Computed values

According to HSE06 with a spin-orbit shift, 1L-PbI2/1L-arsenene has a calculated band gap Eg of arsenene of 2.117 eV and a calculated band gap Eg of PbI2 of 2.450 eV.